DFT results

r2SCAN+rVV10 with HSE06 band edges predicts that the cubic cesium fluoride (100)/cubic barium fluoride (110) heterointerface has a valence offset (film less substrate) of 1.10 eV and a conduction offset (film less substrate) of -0.391 eV. r2SCAN+rVV10 with HSE06 band edges predicts that Fd-3m MgRh2O4(100) on Fd-3m ZnGa2O4(100) has a valence offset (film less substrate) of 1.79 eV and a conduction offset (film less substrate) of 0.488 eV.